DFT results

r²SCAN gives triclinic Bi$_{2}$O$_{21}$S$_{6}$ (space group P$\bar{1}$, No. 2) a shortest S–O distance of 1.42 angstrom and a shortest Bi–O distance of 2.38 angstrom.
r²SCAN predicts that tetragonal CaRh$_{2}$Sn$_{2}$(100) (space group P4/nmm, No. 129) (CaRh$_{2}$Sn$_{2}$ termination above CaRh$_{2}$Sn$_{2}$) has an isotropic surface stress f (tensile positive) of 1.4 N/m.
r²SCAN+rVV10 predicts that monoclinic iodosyl sulfate(001) (space group C2/c, No. 15) (O termination above 2 O) has a cleavage energy of 20.3 meV Å⁻² and an isotropic surface stress f (tensile positive) of 0.1 N/m.
r²SCAN gives hexagonal CoGaU(10$\bar{1}$0) (space group P$\bar{6}$2m, No. 189) (a half layer of CoGaU termination above Ga) an atom-projected moment m of the U atoms closest to the surface of 2.46 μB and an atom-projected moment m of the Co atoms closest to the surface of 0.28 μB.
r²SCAN+rVV10 with HSE06 band edges predicts that C at the P position in orthorhombic Cs$_{2}$InP$_{2}$Rb (space group Ibam, No. 72) (in the growth that favours it most) has a formation energy with the Fermi level at midgap of 3.51 eV.
r²SCAN predicts that a vacancy of O next to a vacancy of Si in α-quartz SiO2 (space group P3221) (remark: v_O–v_Si(-2) may not be converged; the host may rearrange around v_Si(-2)) has a complex binding energy for $\mathrm{V_{O}}^{0}$ + $\mathrm{V_{Si}}^{2-}$ -> ($\mathrm{V_{O}}$-$\mathrm{V_{Si}}$)$^{2-}$ (positive = bound) of 5.87 eV.
r²SCAN with HSE06 band edges predicts that O vacancy in BaSrMgSi2O7 (space group P21) (site 2a at 0.24 0.69 0.13) (remark: further charges may be stable) has a luminescence band width at 300 K for capture of an electron by the defect with charge +1 of 0.76 eV.
r²SCAN gives a (100) slab of orthorhombic potassium tetrafluorocuprate(II) (space group Cmce, No. 64) (F termination above K) an atom-projected moment m of the Cu atoms closest to the surface of 0.76 μB.
r²SCAN gives orthorhombic Co$_{3}$Mn$_{5}$(100) (space group Cmmm, No. 65) (Mn$_{3}$Co termination above Mn$_{2}$Co$_{2}$ and, on the other side, Mn$_{2}$Co$_{2}$ termination above Mn$_{3}$Co) a mean surface energy γ of 2.31 J/m2 and a tensile surface stress averaged over both faces and all in-plane directions of -0.4 N/m.
r²SCAN predicts that a defect pair of Al at the Mg position and Li at the Mg position in magnesium monoxide has a complex binding energy for $\mathrm{Al_{Mg}}^{+}$ + $\mathrm{Li_{Mg}}^{-}$ -> ($\mathrm{Al_{Mg}}$-$\mathrm{Li_{Mg}}$)$^{0}$ (positive = bound) of 0.45 eV.
r²SCAN+rVV10 with HSE06 band edges predicts that a Ge antisite on the Pd site in monoclinic GePdS$_{2}$Se (space group C2/m, No. 12) (in the growth that favours it most) (remark: further charges may be stable) has a formation energy with the Fermi level at midgap of 0.49 eV.
r²SCAN predicts that Cu and Sn on each other's sites in ZrCuSn2 (space group P4/nmm) (charge: 0) has an energy required to interchange two atoms on nearby lattice sites of 1.27 eV.
r²SCAN gives tetragonal AuTa$_{2}$(110) (space group P4$_{2}$/mnm, No. 136) (TaAu$_{2}$ termination above Ta$_{2}$Au$_{2}$) a vacuum work function of 4.74 eV.
r²SCAN gives Nb on Hf's site next to a vacancy of Hf in monoclinic HfO2 (space group P21/c) (remark: Nb_Hf–v_Hf(-4) may not be converged; Nb_Hf–v_Hf can rearrange into a lower defect) a (3-/4-) CTL above the VBM of 4.09 eV.
r²SCAN+rVV10 with HSE06 band edges predicts that Pb vacancy in PbS (space group Cmcm) (in the growth that favours it most) (remark: further charges may be stable) has an E$_{f}$(q = +2, E$_{F}$ = E$_{VBM}$) of 0.15 eV, an E$_{f}$(q = +1, E$_{F}$ = E$_{VBM}$) of 1.16 eV, an E$_{f}$(q = 0, E$_{F}$ = E$_{VBM}$) of 1.15 eV and an E$_{f}$(q = -2, E$_{F}$ = E$_{VBM}$) of 2.02 eV.
r²SCAN predicts that Be interstitial migration in germanium (doubly positive) has a migration energy for three-dimensional diffusion of 0.13 eV.
r²SCAN with HSE06 band edges gives a La antisite on the Ta site in monoclinic LaO$_{9}$Ta$_{3}$ (space group C2/m, No. 12) (site 4i at 0.25 0 0.73, in the growth that favours it most) an E$_{f}$(q = +1, E$_{F}$ = E$_{VBM}$) of 4.29 eV and an E$_{f}$(q = -2, E$_{F}$ = E$_{VBM}$) of 7.11 eV.
r²SCAN gives a self-trapped electron in Na8GeAs4 (space group Fd-3m) (remark: no self-trapped carrier was found) an E$_{trap}$ of 0.00 eV.
r²SCAN gives a neutral Sr monovacancy in orthorhombic MgSiSr (space group Pnma, No. 62) (Sr-rich) an unrelaxed formation energy E$_{f}$ of 2.86 eV and a total magnetic moment change ΔM of 0.0 μB.
HSE gives trigonal LaO$_{6}$SbTi(10$\bar{1}$2) (space group P$\bar{3}$1c, No. 163) (2 O termination above 2 O and TiSb, from the bulk band edges) a CBM depth below vacuum of 3.51 eV.
r²SCAN predicts that orthorhombic triiron nitride(010) (space group C222$_{1}$, No. 20) (N termination above 2 Fe) has an atom-projected moment m of the Fe atoms closest to the surface of 2.80 μB.
r²SCAN gives the (0001) surface of BaPt5 (space group P6/mmm) (ending in BaPt2 over 3 Pt and, on the other side, ending in 3 Pt over BaPt2) a mean surface energy γ of 1.83 J/m2 and a tensile surface stress averaged over both faces and all in-plane directions of 1.8 N/m.
r²SCAN predicts that epsilon-Au$_{3}$In(001) (AuIn termination above 2 Au) has a Δz of surface Au (positive away from the slab center) of -0.21 angstrom and a Δz of surface In (positive away from the slab center) of -0.08 angstrom.
r²SCAN gives orthorhombic O$_{3}$TiTl$_{2}$(100) (space group Pnma, No. 62) (O termination above TlO, from the bulk band edges) a CBM depth below vacuum of 2.68 eV.
r²SCAN with HSE06 band edges predicts that Sn on Sb's site in monoclinic NaSbS2 (space group C2/c) (in the growth that favours it most) (remark: further charges may be stable) has an E$_{f}$(q = +1, E$_{F}$ = E$_{VBM}$) of 0.78 eV, an E$_{f}$(q = 0, E$_{F}$ = E$_{VBM}$) of 0.42 eV and an E$_{f}$(q = -1, E$_{F}$ = E$_{VBM}$) of 0.91 eV.
r²SCAN with HSE06 band edges predicts that As at the P position in monoclinic BaCuP$_{3}$Si$_{2}$ (space group P2$_{1}$/m, No. 11) (site 4f at 0.38 0.55 0.25, in the growth that favours it most) has an E$_{f}$(q = 0, E$_{F}$ = E$_{VBM}$) of 0.08 eV.
r²SCAN with HSE06 band edges predicts that tetragonal F$_{2}$Sr$_{2}$Te (space group I4/mmm, No. 139) has a p-type pinning level above the valence band edge of -0.40 eV and an n-type pinning energy below the conduction band minimum of -0.26 eV.
HSE gives As vacancy in CsCdAsSe3 (space group P21/c) a (+/-) CTL above the VBM of 1.21 eV, a (+/-) CTL below the CBM of 1.62 eV, a (-/3-) CTL above the VBM of 2.42 eV and a (-/3-) CTL below the CBM of 0.41 eV.
r²SCAN+rVV10 with HSE06 band edges predicts that an O monovacancy in orthorhombic GeOSr$_{3}$ (space group Pnma, No. 62) (in the growth that favours it most) (remark: further charges may be stable) has a formation energy with the Fermi level at midgap of 0.85 eV.
r²SCAN+rVV10 gives a dilute Ge solute in TaIrTe4 (space group Pmn21) (remark: it replaces Te; with a chemical potential of -0.25 eV for the replaced atom) a heat of solution ΔH$_{sol}$ from the pure element of 0.40 eV.
r²SCAN+rVV10 predicts that the (110) surface of BiPdTe (space group P213) (ending in Bi over BiPd2Te) has a surface energy σ of 0.84 J/m2.
r²SCAN predicts that a neutral Ag monovacancy in tetragonal Ag$_{2}$Sn$_{2}$Sr (space group I4/mmm, No. 139) (Ag-rich) has an unrelaxed formation energy E$_{f}$ of 0.84 eV and a total magnetic moment change ΔM of 0.0 μB.